Simulation summary

Formula, Space group, System, Theory, Calculated lowest direct bandgap [eV]
Pb3ZrTi2O9, Pm, -0.5% uniaxial strain along [010], DFT-HSE06, 3.531